Calculated properties

Compound, Symmetry, Theory, Result
Hg₂Ge₂Sb₃P, C2, r²SCAN+rVV10, density 6.86 g/cm³; energy above competing phases 96 meV/atom; cohesive energy 2.60 eV/atom; states at Fermi level 0.01 per eV per atom
CaCu5-type SrCu₅, -, r2SCAN, density 7.17 g/cm³; energy above competing phases 0 meV/atom; cohesive energy 3.59 eV/atom; states at Fermi level 0.47 per eV per atom
Bi3Sb, R3m, rev-vdW-DF2, density 8.93 g/cm³; energy above competing phases 13 meV/atom; states at Fermi level 0.09 per eV per atom
Zr2TiN, Immm, r2SCAN, density 5.99 g/cm³; energy above competing phases 31 meV/atom; cohesive energy 6.24 eV/atom; states at Fermi level 0.60 per eV per atom